Computed values

Calculations on RuFeP$_2$ [#26] with r2SCAN yield a bulk modulus K of 210 GPa.

With SevenNet-l3i5 (machine-learned potential), we obtain for the (110) surface of Sr2ZnPBi [Cmc21] (8.5 Å film) a surface energy of 0.56 J/m².

Calculations on Ta$_2$CrMo$_2$Fe [#12] with PBEsol+DMFT yield a calculated electronic band gap of 0.00 eV.

Calculations on NbCrCo [#38] with HSE06 yield a N(E) within ~0.4 eV of E$_F$ of 0.762 states/eV per atom.

With PBEsol, we obtain for the TiTa$_2$NbC$_4$ (110) surface [#123] (4.4 Å film) a workfunction of 3.49 eV.

Calculations on a Br atom occupying a Se lattice site in Cd$_2$SnSe$_4$ [#121] (1 in 20) with GW (G0W0 from r²SCAN) yield a calculated largest spacing between adjacent energy levels near the Fermi level of 0.924 eV and a calculated E$_{gap}$ (HOMO-LUMO) of 0.738 eV.

With HSE06, we obtain for GeClBr [Pmn21] a calculated largest spacing between adjacent energy levels near the Fermi level of 2.820 eV and a calculated E$_{gap}$ (HOMO-LUMO) of 2.820 eV.

Calculations on a neutral Ir vacancy (5-fold site) in La$_2$TiIr$_3$Si$_4$ [#115] (30-atom cell) with r²SCAN+SOC yield a N(E) within ~0.4 eV of E$_F$ of 0.568 states/eV per atom.

Calculations on the (11-20) surface of NiCuSb2 [P-3m1] (8.1 Å film) with PBEsol yield a N(E) within ~0.2 eV of E$_F$ of 0.443 states/eV per atom.

With r²SCAN+D3(BJ)-ATM, we obtain for a Ga atom occupying a Hg lattice site in RbHg$_2$F$_5$ [#71] (1 in 10) a calculated largest spacing between adjacent energy levels near the Fermi level of 2.002 eV and a calculated E$_{gap}$ (HOMO-LUMO) of 0.000 eV.

With optB88-vdW, we obtain for a neutral Sn vacancy (4-fold site) in MgZnSnO$_4$ [#8] (28-atom cell) a total spin moment m$_s$ of the cell of 3.998 μ_B and a max. atomic spin moment m$_s$ of 0.537 μ_B.

Calculations on BaPd$_2$SnSb [#129] with PBEsol+DMFT yield a largest long-lived d-shell local moment in the paramagnetic state of 0.025 μ_B, a largest unscreened (instantaneous) d-shell local moment of 0.665 μ_B and a mass enhancement m*/m of 1.012.

With HSE06, we obtain for the (100) surface of LaRhSn3 [I4mm] (9.5 Å film) a workfunction of 4.18 eV.

With r²SCAN+D3(BJ), we obtain for a neutral Sr vacancy in SCOC [#139] (35-atom cell, from the pure elements) a defect formation enthalpy ΔH$_f$ of 7.49 eV.

Calculations on neutral Ru on the Sc site in ScRu$_2$Ge$_2$ [#139] (25-atom cell) with HSE06 yield a N(E) within ~0.4 eV of E$_F$ of 0.363 states/eV per atom.

With r²SCAN+D3(BJ), we obtain for Ca$_2$Mn$_3$ReO$_{16}$ [#8] a formation energy of -1.78 eV per atom.